r2SCAN run on Mg4RhAu (Cmmm) finished: formation energy = -0.4 eV per atom